{"formula": "AlCsMo2O8", "sg": "P-3", "xc": "r²SCAN", "crystal density [g/cm^3]": 3.75, "formation energy ΔEcp relative to the most competing phases [meV/atom]": -23, "cohesive energy [eV atom⁻¹]": 5.64}
{"formula": "LaTe2", "sg": "Pma2", "xc": "r2SCAN+rVV10", "crystal density [g/cm^3]": 6.81, "formation energy ΔEcp relative to the most competing phases [meV/atom]": -11, "cohesive energy [eV atom⁻¹]": 4.72, "density of states at the Fermi level [per eV per atom]": 0.09, "measured": "LaTe2 (Fe2As structure, P4/nmm): density 6.82 g/cm³"}
{"formula": "FLuO", "sg": "I41md", "xc": "r²SCAN", "crystal density [g/cm^3]": 7.11, "formation energy ΔEcp relative to the most competing phases [meV/atom]": 217, "cohesive energy [eV atom⁻¹]": 6.61}
{"formula": "BaH8Ru", "sg": "I-4m2", "xc": "r²SCAN", "crystal density [g/cm^3]": 3.92, "cohesive energy [eV atom⁻¹]": 3.03}
{"formula": "Mn5O24Si8Zr", "sg": "P4/nbm", "xc": "r2SCAN+U+rVV10", "crystal density [g/cm^3]": 3.99, "formation energy ΔEcp relative to the most competing phases [meV/atom]": 23}
{"formula": "NaH2AsO4", "sg": "Cc", "xc": "r2SCAN+rVV10", "crystal density [g/cm^3]": 3.26, "formation energy ΔEcp relative to the most competing phases [meV/atom]": 1, "cohesive energy [eV atom⁻¹]": 3.99}
{"formula": "AgH3Na2", "sg": "Cmc21", "xc": "r²SCAN", "crystal density [g/cm^3]": 3.04, "cohesive energy [eV atom⁻¹]": 2.16}
{"formula": "Cl6Li2Tc", "sg": "C2/m", "xc": "r2SCAN+rVV10", "crystal density [g/cm^3]": 2.84, "formation energy ΔEcp relative to the most competing phases [meV/atom]": 130, "cohesive energy [eV atom⁻¹]": 3.37, "density of states at the Fermi level [per eV per atom]": 0.23}